DFT results

wurtzite-structure GaN containing 16.7 at.% zinc and 8.33 at.% tantalum relative to total cations, stress-free, single Ga36Zn8Ta4N48 special quasirandom structure, lowest-barrier path found without constraints for polarization reversal in 48 formula units by GGA-PBEsol (remark: not checked against measurements) => switching barrier E_b 104.2 meV per formula unit